DFT results

Hg2Mg3ZnSSe5 [No. 8]
functional: PBEsol
theoretical band gap: 0.87 eV